Formula	Symmetry	System	Method	Remark	Result
MgRb₂CsBr₅	Immm, no. 71	neutral Rb on the Cs site, 36-atom cell, from the pure elements	GGA-PBEsol	-	E_form 0.26 eV
Al₂Ga₃N₂Sb₂P	Cm, no. 8	-	PET-OMat-S (machine-learned potential)	-	S-wave velocity of the polycrystalline material 2.846 km/s; elastic Debye temperature θ_D 353.6 K
RhOsBaP₂	I4̄m2, no. 119	-	GGA-PBEsol	-	V/N 19.4 Å3/atom
BiSbS₃	C2/m, no. 12	2D form, 2 layers	PET-MAD-S 1.6+D3(BJ) (machine-learned potential)	-	cleavage energy 0.28 J m⁻²
Ga2Al4P3As3	Pmm2	neutral Ga-on-Al antisite (site 1 of 4), 24-atom cell, from the pure elements	PET-MAD-S 1.6 (machine-learned potential)	-	E_form 0.39 eV
Sb₂Se₂Te	R3m, no. 160	Ge replacing Te, 1 in 7	r2SCAN+rVV10	-	theoretical largest energy gap near the Fermi level 0.252 eV; theoretical energy gap between occupied and unoccupied states 0.018 eV
NiCa₂	Pnma, no. 62	-	r²SCAN	-	theoretical band gap 0.00 eV
VRbBr₃	P6₃/mmc, no. 194	-	r²SCAN	-	E_f -1.70 eV per atom
BiGaO3	P21/c	(001) surface, 3.8 Å film	r2SCAN+rVV10	-	γ_surf 0.55 J m⁻²
Au₂Pd₅Sb	C2/m, no. 12	neutral Sb monovacancy, 32-atom cell	r²SCAN	-	average nearest-neighbor outward relaxation at the defect site -0.025 angstrom; largest host-atom relaxation distance 0.050 angstrom
ScAgAs2	P4/nmm	-	r2SCAN+SOC	doubtful: it includes the strain energy of another functional's geometry	E_f -0.70 eV per atom
Cs2MoOBr5	I4mm	(100) surface, 15.0 Å film	LDA	-	largest on-site spin moment 0.803 Bohr magnetons
In₂La₄O	I4/mmm, no. 139	(100)-oriented surface, 9.8 Å film	r2SCAN+D3(BJ)	-	theoretical band gap 0.00 eV
NbTeBr₃	P2/c, no. 13	As replacing Te, 1 in 8	rVV10	-	total spin magnetic moment of the cell 1 Bohr magnetons; largest on-site spin moment 0.313 Bohr magnetons
NbRu2Al	Fm-3m	Sb substituting for Ru, 12.5% Sb	vdW-DF	-	N(E) within ~0.4 eV of E_F 0.687 states/eV per atom
Zn₄Pd₄La₃	C2/m, no. 12	Ga replacing Zn, 1 in 12	r²SCAN	-	cell parameter a 8.534 angstrom; lattice parameter b 14.44 angstrom; c-axis lattice parameter 4.202 angstrom; average nearest-neighbor distance at the 5-coordinate dopant site 2.679 angstrom; relative change in mean atomic volume 0.078 %
Ir2Ga	P2/m	neutral H interstitial, 24-atom cell, Ga-rich	rev-vdW-DF2	doubtful: it includes the strain energy of another functional's geometry	E_form 0.72 eV
VHf₃C₂As₂	P3m1, no. 156	neutral Hf monovacancy (site 3 of 3), 32-atom cell, from the pure elements	PET-OMAD-S (machine-learned potential)	-	E_form 4.88 eV
CoAgK₂H₆	P3̄m1, no. 164	neutral K monovacancy, 30-atom cell	LDA	-	theoretical largest energy gap near the Fermi level 1.631 eV; theoretical energy gap between occupied and unoccupied states 0.000 eV
HgSn₂S₃	I4/mmm, no. 139	(110)-oriented surface, 11.5 Å film	GGA-PBEsol	-	E_vac − E_CBM 4.21 eV
ordered Hf₀.₇₅Zr₀.₂₅S₂	-	Se replacing S (next to 2 Hf and 1 Zr) in a sheet, 1 in 24	mTASK	-	E_vac − E_CBM 4.62 eV
MgLa2Al	Fm-3m	(110) surface, 10.8 Å film	HSE	doubtful: it includes the strain energy of another functional's geometry	γ_surf 0.90 J m⁻²
MnAg2Au6Cu2	C2/m	-	HSE	-	net magnetization 0.41 μB/atom
Y₄CSeS₂	P2/m, no. 10	-	GGA-PBEsol	-	N(E) within ~0.4 eV of E_F 0.281 states/eV per atom; G_Hill 65.62 GPa; Hill-averaged Young's modulus 161.5 GPa; ν_VRH 0.231
Sn4Si4CGe7	P1	In substituting for Si (site 4 of 4), 1 in 8	PET-OMat-S (machine-learned potential)	-	ΔE_sub 0.42 eV
Ga₅Co	I4/mcm, no. 140	Cd replacing Ga (2-fold site), 1 in 20	r2SCAN+rVV10+SOC	-	N(E) within ~0.4 eV of E_F 0.405 states/eV per atom
SnMo₃S₄Se₄	P3m1, no. 156	P replacing S (site 2 of 4), 1 in 12	r2SCAN+rVV10	-	cell parameter a 3.347 angstrom; c-axis lattice parameter 25.15 angstrom; average nearest-neighbor distance at the 3-coordinate dopant site 2.446 angstrom; relative change in mean atomic volume -0.592 %
NiCoLa	P6̄m2, no. 187	neutral interstitial N atom, 24-atom cell, from the pure elements	r²SCAN	doubtful	E_form -1.58 eV
Nb₂Ta₂CN	P3m1, no. 156	(112̄0)-oriented surface, 6.2 Å film	r²SCAN	-	avg. NN distance r_NN 2.094 angstrom; height difference between the highest and lowest nuclei in the film 4.621 angstrom; minimum interatomic distance 2.030 angstrom
L12 PtFe₃	-	(311)-oriented surface, 4.4 Å film	GGA-PBEsol	-	net magnetization 2.23 μB/atom
Ti3Nb2Al2C3	R-3m	neutral N interstitial, 40-atom cell, from the pure elements	HSE	doubtful: it includes the strain energy of another functional's geometry	E_form -0.09 eV
In₂NiTe₄	I4̄, no. 82	-	LDA	-	N(E) within ~0.4 eV of E_F 0.735 states/eV per atom